Task: estimate the PBE result for ScInO3 in R-3.
Answer: calculated smallest direct gap 3.270 eV